{"compound": "Bi8Rh8O27", "space_group": "P-4m2", "method": "r²SCAN", "enthalpy of formation [eV/atom]": -1.13}